When the reaction O-H* + ZrCp(NMe2)3 → O-Zr(NMe2)3* + CpH (first ligand exchange) on α-cristobalite SiO2(101) with 4.9 single silanols per nm² (1.63 nm² cell) is calculated with r²SCAN+rVV10 (remark: not checked against measurements), the reactant Ead (negative for exothermic adsorption) is -1.11 eV and the reaction energy ΔE at the best site sampled, with reactants and products at infinite separation is -0.94 eV.
When gaseous Co(C2Me2)(CO)2(NO)⁻ (doublet, anion of: (2-butyne)dicarbonyl(nitrosyl)cobalt) is calculated with ωB97X-D3(BJ), the C2Me2-Co-N angle is 109 degrees.
We ran harmonic transition-state theory on RPBE//rev-vdW-DF2 on scission of surface-bound Hf(HCl)(NH)Cl into surface-bound Hf(NH)Cl and HCl on the Hf/N termination of HfN(100) (remark: freeing the products takes more than this barrier; a reactant or product has no intact minimum; further bonds break past the saddle) and found that its log10 of the rate constant of the forward reaction in s⁻¹ at 200 °C is 11.7, its log10 of the rate constant of the forward reaction in s⁻¹ at 300 °C is 11.8 and its log10 of the rate constant of the forward reaction in s⁻¹ at 400 °C is 11.9.
We ran r²SCAN+rVV10 on antipolar orthorhombic (Pbca) HfO2 with Y on 9.38% of the cation sites and V on 9.38% of the cation sites (stress-free, one quasi-random Hf26Y3V3O64 cell) and found that its mean Bader net atomic charge on yttrium is 2.25 e, its mean Bader net atomic charge on hafnium is 2.73 e, its mean Bader net atomic charge on vanadium is 2.35 e and its mean Bader net atomic charge on oxygen is -1.32 e.
We ran r²SCAN+rVV10 on Al,H-codoped monoclinic Hf0.5Zr0.5O2 (P21/c) with Al on 3.12% of cation sites and H on 1.56% of anion sites (fully relaxed, single Zr16Hf15AlO63H SQS) (remark: not checked against measurements) and found that its arithmetic mean of the Voigt and Reuss bulk moduli is 185 GPa and its VRH shear modulus is 93 GPa.
When an ordered monolayer of the phosphonic acid C11H25O3P (R-PO(OH)2 → RPO3H* + ½ H2, R = undecyl) on unmodified aluminum (111) (molecules packed at 4.84 per nm², 1 to a cell) is calculated with rev-vdW-DF2 (remark: this kind of calculation missed its lab check), the monolayer thickness (top atom of the uncoated surface to top atom of the molecules, excluding H) is 14.9 angstrom.
We ran HSE06 on r²SCAN geometries on an O atom (bonded to 2 In and 1 Ga; 3.37 Å from the defect) at interstitial H (charge +1; as a hydroxyl; nearest metals Ga at 2.4 Å, Ga at 2.4 Å, In at 2.8 Å, In at 2.9 Å and Ga at 3.0 Å) in amorphous indium-gallium oxide (1:1 In:Ga) (remark: such values missed their lab check; a learned potential made the glass; includes a lasting rearrangement of the glass) and found that its NQCC C_Q for ¹⁷O is 4.50 MHz.
When a host oxygen atom close to the amorphous Al2O3/SnO(001) interface (6.0 Å into the amorphous Al2O3 from interface 1, total charge +1, reaction: O-H → H on another O, sought towards the channel's middle) is calculated with HISS + transition-state theory with a kT/h prefactor (remark: one path at one site in one model; not checked against measurements), the lg(kf/s⁻¹), ZPE-corrected, at 125 °C is 5.2 and the lg(kf/s⁻¹), ZPE-corrected, at 400 °C is 8.6.
When gaseous Pd(OH)(Me-amd) (name: (N,N'-dimethylacetamidinato)(hydroxo)palladium) is calculated with PBE0-D3(BJ)//ωB97X-D3(BJ) (remark: not checked against measurements), the vertical ionization energy is 7.82 eV, the adiabatic IE is 7.40 eV, the E(neutral) − E(anion) with both at the neutral equilibrium geometry is 0.54 eV, the AEA is 1.28 eV and the anion vertical detachment energy is 2.29 eV.
We ran DD-PBE0 on HSE06 geometries on the Sc–F complex (Sc_Hf–F_O) in ordered Hf0.5Zr0.5O2 (Pc) (polar orthorhombic phase, Hf and Zr in alternate (001) planes, charge +1, spin 1/2, on the O site with 2 Hf and 1 Zr at a mean 2.11 Å, about C1 symmetry, nucleus: Hf with 7 O at 2.02 to 2.26 Å, 3.18 Å from the atom with the most spin) (remark: a lower, rearranged state exists) and found that its site spin magnetisation (Voronoi-cell integration) is -0.004 electrons.
When the H–Al complex (H_i–Al_Zr) in monoclinic ZrO2 (P21/c) (charge -1, spin 1/2, about C1 symmetry, nucleus: Al with 6 O at 1.88 to 2.10 Å, part of the defect, 4.25 Å from the atom with the most spin) is calculated with DD-PBE0 on HSE06 geometries (remark: this charge is never the stable one; the isotropic part lacks core polarization), the isotropic component of the aluminum-27 hyperfine interaction is 0.30 MHz and the ²⁷Al anisotropic hyperfine constant b (A∥ = a + 2b) is 0.12 MHz.
We ran harmonic transition-state theory on rev-vdW-DF2 on H transfer to the surface (SiH2I2* → SiHI2* + H*) on the Si-terminated (112) slab of tetragonal MoSi2 with a preadsorbed F layer of 14.5 atoms nm⁻² (in-plane cell area 1.24 nm²) (remark: this method missed its lab check on clean surfaces' barriers; the layer has a lower arrangement that the search missed; the surface itself rearranges; the layer rearranges into a higher form than its reference, and a lower one may exist; may include a further rebuilding of the surface) and found that its decadic logarithm of the reactive sticking coefficient at 300 °C in the absence of blocking by the layer is -11.9.
We ran r²SCAN + defect scattering theory on interstitial F next to a vacancy of Cu in CuAl2 (I4/mcm) (in a hole beside the vacant site) (remark: not checked against measurements; another form has nearly the same energy) and found that its average residual resistivity per at.% over crystal directions, dilute limit is 7.72 μΩ cm per at.%, its residual resistivity increase per at.% of defects along [100], dilute limit is 8.15 μΩ cm per at.% and its specific residual resistivity along the c axis (dilute limit) is 6.85 μΩ cm per at.%.
When Pbcn-phase HfO2 with Ba and Ta substituting 3.12% and 6.25% of the cations, respectively (fully relaxed, single Hf29Ta2BaO64 SQS) is calculated with DFT (r2SCAN) (remark: not checked against measurements), the shortest cell edge in the pseudocubic setting is 4.919 angstrom, the bpc (apc ≤ bpc ≤ cpc) is 5.228 angstrom and the length of the longest pseudocubic cell edge is 5.738 angstrom.
When the etch step (*Ge)GeH2F + HCl(g) → *GeH + GeH2ClF(g) (HCl breaking the last Ge-Ge back bond) on H/Ge(111) at a coverage of one H on every top-layer Ge atom (simulation cell of 1.25 nm²) is calculated with HSE06-D3(BJ)//r²SCAN+rVV10 with a CCSD(T) cluster correction (remark: not checked against measurements), the initial-state adsorption energy Ead (negative for binding) is -0.30 eV, the reaction energy ΔEr (free reactants → free products) is -0.05 eV, the adsorbed product complex energy with respect to the isolated reactants is -0.30 eV and the desorption energy of the gas-phase product is 0.25 eV.
We ran DD-PBE0 on HSE06 geometries on the N–Mg complex (N_C–Mg_Si) in 4H-SiC (P63mc) (4H polytype, charge +1, spin 1, on the hexagonal site of C and the quasi-cubic site of Si, about Cs symmetry, nucleus: Mg with 1 N at 2.04 Å and 3 C at 2.13 to 2.14 Å, part of the defect, 2.13 Å from the atom with the most spin) and found that its magnesium-25 quadrupole coupling constant eQV_zz/h is -8.18 MHz and its site spin magnetisation (Voronoi-cell integration) is 0.095 electrons.
When Te-substituted AlN (P63mc, N-site dopant fraction 6.25%, dopant concentration 3.0×10²¹ cm⁻³) (periodic dopants in the neutral charge state, lattice vectors of the r2SCAN-relaxed undoped host, spin-orbit effects omitted) is calculated with TASK on r²SCAN geometries (remark: not checked against measurements; the structure may be peculiar to so small a cell), the theoretical impurity-band centre of the third-lowest majority-spin in-gap band, measured from the valence-band maximum is 2.45 eV, the theoretical bottom of the third-lowest majority-spin impurity band in the gap (above the valence band edge) is 1.97 eV, the theoretical top of the third-lowest majority-spin impurity band in the gap (above the valence band edge) is 2.69 eV, the occupancy of the third-lowest majority-spin impurity band within the band gap is 100 %, the share on Te of the third-lowest majority-spin impurity band in the gap is 2.0 % and the share on Te's neighbors of the third-lowest majority-spin impurity band in the gap is 37 %.
We ran rev-vdW-DF2 on Al(C2H5)3I on the (001) face of Al/Cu-terminated η2-CuAl in the b < c < a setting and found that its net adsorbate charge (Bader partitioning of the electron density) is -0.82 e, its change in work function due to adsorption of one adsorbate per 1.23 nm² is -0.20 eV and its wavenumber of the stiffest harmonic adsorbate mode is 2992 cm⁻¹.
When the reaction HCOOH* → HCO* + OH* on Ru(0001) precovered with 2.9 tmm per nm² (1.02 nm² cell, tmm: trimethylenemethane) is calculated with r²SCAN+rVV10//rev-vdW-DF2 (remark: the same calculation in rev-vdW-DF2 missed its lab check on clean surfaces' barriers), the energy barrier for the surface reaction from the adsorbed initial state is 0.24 eV and the change in apparent activation energy relative to the clean surface, both measured from the gas phase is 0.16 eV.
We ran DFT (PBEsol) on the solute Sn on the (111) surface of Ir (Fm-3m) (unreconstructed, with the B step (close-packed, with a triangular microfacet), on the vicinal (332) surface with terraces 12.5 Å wide, one Sn per 8.1 Å of step) (remark: the same calculation in r2SCAN+rVV10 missed its lab check) and found that its step binding energy (most stable step site vs. most stable terrace site, positive if the step is favored) is 0.82 eV, its step energy change Δβ per unit length (Sn moved from terrace to step) is -101 meV/Å, its log10 enrichment factor of the preferred step site over the preferred terrace site from dilute-limit Boltzmann statistics at 25 °C is 13.9, its log10 enrichment factor of the preferred step site over the preferred terrace site from dilute-limit Boltzmann statistics at 200 °C is 8.7 and its log10 enrichment factor of the preferred step site over the preferred terrace site from dilute-limit Boltzmann statistics at 400 °C is 6.1.
When CdTe (F-43m) (compressive loading in the [111] direction, uniaxial stress state) is calculated with DFT (r2SCAN), the true stress in compression at 0.8% strain is 0.41 GPa, the true stress in compression at 2% strain is 1.04 GPa, the true stress in compression at 4% strain is 1.99 GPa, the true stress in compression at 6% strain is 2.91 GPa, the true stress in compression at 8% strain is 3.77 GPa and the true stress in compression at 10% strain is 4.59 GPa.
When interstitial O near the monoclinic HfO2(001)/amorphous SiO2 interface (2.1 Å into the monoclinic HfO2 from interface 1, bonded to 1 O at charge +2, bonded to 1 Hf + 2 Si at charge -2) is calculated with hybrid DFT (HSE06) (remark: one site in one model; includes a wider rearrangement of the stack; the defect moves or rebonds away from this site; not converged with the cell's size; its depth differs with its charge; this method missed its lab check), the effective correlation energy U_eff at charge state +1 is -1.33 eV and the effective correlation energy U_eff at charge state 0 is 1.56 eV.
When HfB2 (P6/mmm) (AlB2 structure, sheared on the (10-10) plane in the [-12-10] direction, all other stresses zero) is calculated with DFT (PBEsol), the τ_true(γ = 1.4%) is 3.87 GPa, the τ_true(γ = 3.5%) is 9.64 GPa, the τ_true(γ = 7%) is 19.0 GPa, the τ_true(γ = 10.5%) is 27.8 GPa, the τ_true(γ = 14%) is 35.6 GPa and the τ_true(γ = 17.5%) is 41.9 GPa.
When one Cr adatom on freestanding perfect 1H-MoS2 monolayer with the in-plane lattice expanded by 2% biaxially (at its final position after adsorption) is calculated with r²SCAN+rVV10 (remark: this method missed its lab check), the perpendicular distance from the mid-plane of the sheet is 2.89 angstrom.
When an N dangling bond (backed by three Ga) with S in place of the N (charge +1; spin moment 1 μB; 0.6 Å into the GaN from the interface at the N face (000-1) of GaN; nearest its centre are S at 0.0 Å, Ga at 2.2 Å and Ga at 2.3 Å) in a stack of Al2SiO5-on-GaN heterostructure with (0001) substrate orientation is calculated with PBEsol on HSE06 geometries (remark: atoms' shifts narrowly missed their lab check; one small model of the interface; its carriers may lie in a trap of the stack's own), the initial-state Ga 2p binding energy shift due to the defect, for a single atom 2.2 Å from the defect centre is 0.62 eV, the initial-state Ga 2p BE shift due to the defect for the atom with the lower of 2 distinct values 2.3 Å from its center is 0.47 eV, the change in Ga 2p binding energy on introducing the defect (initial-state model, single atom, higher in value of 2 kinds of site 2.3 Å from the defect centre) is 0.55 eV, the initial-state O 1s binding energy shift due to the defect, for a single atom 2.9 Å from the defect centre is 0.14 eV, the initial-state O 1s BE shift due to the defect for the atom with the lower of 2 distinct values 3.1 Å from its center is 0.27 eV and the change in O 1s binding energy on introducing the defect (initial-state model, single atom, higher in value of 2 kinds of site 3.1 Å from the defect centre) is 0.95 eV.
When a single Ag adatom at an A step (with a square microfacet) of Zr(0001) is calculated with DFT (PBEsol) (remark: the same calculation in r2SCAN+rVV10 missed its lab check on barriers), the terrace hopping barrier, upper terrace is 0.087 eV, the diffusion barrier for hopping along the lower step edge is 0.303 eV, the downhill hopping barrier across the step, from the upper edge is 0.558 eV, the saddle-point energy for hopping down the step relative to the terrace-diffusion saddle point is 0.639 eV, the step-descent barrier by exchange, from the upper step edge is 0.353 eV and the ES barrier for descent by exchange, E_saddle(step) − E_saddle(terrace) is 0.434 eV.
We ran DFT (r2SCAN) on Ti migration by the vacancy mechanism in Ni2Al3 (P-3m1) (on Ni's site, paired with a vacancy of Ni) and found that its net atomic charge of Ti from Bader analysis, lowest-energy state is 1.06 e, its magnetic moment of the titanium atom in the minimum-energy configuration is 0 μB, its relaxation volume in the lowest-energy state is 4.9 Å³, its minimum Ti-Al distance in the ground state is 2.58 angstrom and its minimum Ti-Ni distance in the ground state is 2.78 angstrom.
When an unsupported (111) film with a thickness of 0.68 nm, made of Pt (Fm-3m) (thickness: 3 atomic layers, top-side adsorbate: ordered H at 7.5 atoms/nm², temperature: 300 K, transport direction: [1-21]) is calculated with RPBE on rescaled PBEsol geometries (remark: not checked against measurements), the Sharvin conductance per unit width with EF shifted by -0.2 eV is 13.6 G₀/nm, the Sharvin conductance per unit width with EF shifted by -0.1 eV is 13.4 G₀/nm, the Sharvin conductance per unit width with EF shifted by +0.1 eV is 13.1 G₀/nm and the Sharvin conductance per unit width with EF shifted by +0.2 eV is 11.6 G₀/nm.
We ran hybrid DFT (HSE06) on Rh substituting for In (Rh_In) in bixbyite In2O3 (Ia-3) (charge +1, spin 1/2, on the In site with 6 O at a mean 2.18 Å, about Ci symmetry, nucleus: O with 1 Rh at 2.00 Å and 3 In at 2.21 to 2.28 Å, 2.0 Å from the atom with the most spin, mean of 2 alike) and found that its ¹⁷O A-tensor eigenvalue of smallest magnitude is 3.61 MHz, its principal component of A(¹⁷O) with the second-largest magnitude is 6.37 MHz, its principal component of A(¹⁷O) with the largest absolute value is -16.0 MHz and its core-polarization contribution to the ¹⁷O isotropic hyperfine coupling constant is 3.88 MHz.
We ran ωB97M-V//r²SCAN+rVV10 on the reaction O-H* + TaCl5 → O-TaCl4* + HCl (first ligand exchange) on hydroxylated (0001) surface of hexagonal La2O3 with 10.0 OH groups per nm² (A = 1.20 nm² per surface cell) (remark: not checked against measurements; other bonds change too) and found that its pre-reaction adsorption energy, negative when bound is -4.36 eV.
We ran r²SCAN+rVV10 on the reaction Ca-O + NH3 → Ca-NH2 + H-O of one molecule with one Ca-O bond in amorphous CaMgSi2O6 (at one 2.31 Å bond picked for a low transition state and for a low product, with the attacked Ca bonded to 6 O, and the leaving O to 1 Si and 2 Ca at angles of 108° and 132° to the bond, at the transition state) (remark: a learned potential made the glass; other bonds change too; the attacked bond doesn't fully break) and found that its atoms-in-molecules (AIM) charge on the Ca undergoing attack is 1.64 e, its QTAIM charge of the leaving O atom is -1.53 e, its partial charge (Bader) on the molecule's N is -1.48 e and its net Bader charge on the transferring H is 0.69 e.
When a Ga atom (bonded to 5 O; 3.95 Å from the defect) at an O vacancy with one H 2.2 Å away (charge -1; as H on metal; the missing O was bonded to 3 Ga; the metals nearest to the vacant site are Ga at 1.5 Å, Ga at 1.6 Å, Ga at 2.2 Å, In at 3.2 Å and Ga at 3.4 Å) in amorphous In-Ga oxide (In:Ga = 1:5) is calculated with DFT (r2SCAN) (remark: such values missed their lab check; a learned potential made the glass; metals trap two of the electrons, and in HSE06 such forms are almost never as stable as charge +1), the quadrupole interaction constant C_Q of the ⁷¹Ga nucleus is -20.5 MHz and the electric field gradient asymmetry parameter is 0.35.